First-principles data

r²SCAN predicts that AlKSiO₄ in I4̄, tetragonal (under biaxial strain of -0.5% in the (001) plane) has an onset of the high-absorption region (α ≥ 10/μm) of 7.360 eV, a reflectivity at 589 nm of 4.280 %, a n(589 nm) of 1.522, a k at 589 nm of 0.000, a n(193 nm) of 1.708 and a k at 193 nm of 0.004. In the lab, unstrained AlKSiO4 (kaliophilite) shows a refractive index of 1.532 (at 589 nm, single tabulated index).
r²SCAN gives cadmium diarsenate in P1̄, triclinic an onset of the high-absorption region (α ≥ 10/μm) of 4.388 eV, a reflectivity at 589 nm of 9.642 %, a n(589 nm) of 1.901, a k at 589 nm of 0.000, a n(193 nm) of 1.914 and a k at 193 nm of 0.609.
r²SCAN predicts that strontium metatantalate in P4/mmm, tetragonal (+2% biaxial strain in (001), no Poisson relaxation) has an onset of the high-absorption region (α ≥ 10/μm) of 3.736 eV, a reflectivity at 589 nm of 15.39 %, a n(589 nm) of 2.291, a k at 589 nm of 0.000, a n(193 nm) of 1.471 and a k at 193 nm of 1.853.
HSE gives zinc silicon diphosphide in Pna2₁, orthorhombic (ε = +1.5% along [100], all other strain components zero) an onset of the high-absorption region (α ≥ 10/μm) of 3.424 eV, a reflectivity at 589 nm of 26.57 %, a n(589 nm) of 3.128, a k at 589 nm of 0.000, a n(193 nm) of 2.221 and a k at 193 nm of 2.651. In the lab, unstrained ZnSiP2 (I-42d) shows a refractive index of 3.06 (at 900 nm, in the basal plane, 300 K).
HSE predicts that boron monosulfide in Fmm2, orthorhombic (lattice parameters set to BSe values) has an onset of the high-absorption region (α ≥ 10/μm) of 3.893 eV, a reflectivity at 589 nm of 17.27 %, a n(589 nm) of 2.422, a k at 589 nm of 0.000, a n(193 nm) of 3.778 and a k at 193 nm of 1.188.
rev-vdW-DF2 predicts that C₂H₃AgClN in P2₁/m, monoclinic has an onset of the high-absorption region (α ≥ 10/μm) of 3.627 eV, a reflectivity at 589 nm of 11.09 %, a n(589 nm) of 1.999, a k at 589 nm of 0.000, a n(193 nm) of 2.009 and a k at 193 nm of 0.598.
HSE predicts that elemental silicon has an onset of the high-absorption region (α ≥ 10/μm) of 3.393 eV, a reflectivity at 589 nm of 31.21 %, a n(589 nm) of 3.532, a k at 589 nm of 0.000, a n(193 nm) of 1.407 and a k at 193 nm of 3.053. When it is measured, the refractive index is 3.49 (median index).
evGW0@r2SCAN predicts that InAgOS in P2₁/c, monoclinic has an onset of the high-absorption region (α ≥ 10/μm) of 2.801 eV, a reflectivity at 589 nm of 21.47 %, a n(589 nm) of 2.676, a k at 589 nm of 0.342, a n(193 nm) of 2.139 and a k at 193 nm of 1.586.
DD-RSH-CAM+SOC predicts that C₄O₆ in P2₁/c, monoclinic has an onset of the high-absorption region (α ≥ 10/μm) of 7.518 eV, a reflectivity at 589 nm of 5.427 %, a n(589 nm) of 1.607, a k at 589 nm of 0.000, a n(193 nm) of 1.811 and a k at 193 nm of 0.000.
DD-PBE0+SOC predicts that ordered Hf₀.₂₅Zr₀.₇₅O₂ in P422, tetragonal has an onset of the high-absorption region (α ≥ 10/μm) of 6.370 eV, a reflectivity at 589 nm of 13.37 %, a n(589 nm) of 2.153, a k at 589 nm of 0.000, a n(193 nm) of 2.991 and a k at 193 nm of 0.191.
HSE03 gives barium lithium antimonide (BaLi₄Sb₂) in R3̄m, rhombohedral (+4.5% [0001]/[112̄0] shear strain) an onset of the high-absorption region (α ≥ 10/μm) of 1.894 eV, a reflectivity at 589 nm of 36.65 %, a n(589 nm) of 3.766, a k at 589 nm of 1.032, a n(193 nm) of 0.956 and a k at 193 nm of 1.897.
rev-vdW-DF2 predicts that HF₃ in P2₁/m, monoclinic has an onset of the high-absorption region (α ≥ 10/μm) of 3.244 eV, a reflectivity at 589 nm of 3.896 %, a n(589 nm) of 1.492, a k at 589 nm of 0.000, a n(193 nm) of 1.493 and a k at 193 nm of 0.044.